First-principles data

r2SCAN on HSE06 geometries gives substitutional Ga on the Mg site in MgO (Fm3̄m, #225) (charge 0, spin 1/2, about Oh symmetry, nucleus: Mg with 6 O at 2.10 to 2.11 Å, 2.99 Å from the atom with the most spin, mean of 12 alike) (remark: this charge is never the stable one) an e²qQ/h for ²⁵Mg of 1.04 MHz and a Voronoi atomic spin population ρ of 0.001 electrons.